Computed values

crystal & system & method & remark & result \\
\hline
In(CH3)3/Mo(110) (clean surface) & 0.89 intact molecules per nm² & rev-vdW-DF2 & partly dissociated, with a bond stretched by over 18%; at best metastable, as a reacted form is lower in r2SCAN+rVV10 & minimum C-Mo distance between adsorbate C and surface Mo 2.21 Å \\
pyrrole adsorbed on bare β-Mo2N(001) & 0.69 intact molecules per nm² & r²SCAN+rVV10 & the surface is metastable, as it has a lower form & minimum C-Mo distance between adsorbate C and surface Mo 2.24 Å; minimum N-Mo distance between adsorbate N and surface Mo 2.26 Å; largest Δr(C–N) upon adsorption 0.148 Å; largest change in C–C bond distance upon adsorption 0.104 Å; largest Δr(C–H) upon adsorption 0.014 Å \\